Calculated properties

Calculations on the S-for-Ge substitution at site 4 in plane 1 of the a-Ti0.50(Si,Ge)0.50-on-Si0.5Ge0.5 contact (coordination 2 Ti + 2 Ge + 1 Si, sample 19) with r2SCAN (VASP, relaxed) yield a segregation energy with respect to a bulk site of -2.13 eV, an n-SBH change of -0.361 eV and a ΔV on dopant incorporation of -2.26 Å3. With PET-MAD (a learned potential), we obtain for the vacancy-containing Σ3(111) Mo grain boundary (small-volume atomic site vacant) a per-defect segregation energy of -2.67 eV, a boundary energy γ of 1.78 J/m2 and an excess volume per unit area of 0.201 Å. With r2SCAN (CP2K, on a learned potential's structure, mesh ang: 32, transmission mesh ang: 130), we obtain for the O-doped Ru (10-12) GB (interstitial site 1) a GB resistance-area product (RA) of 0.7274 fΩ m². Calculations on a grain boundary on the (10-13) plane in Ru with LDA (CP2K, on a learned potential's structure) yield a GB resistance-area product (RA) of 0.3153 fΩ m².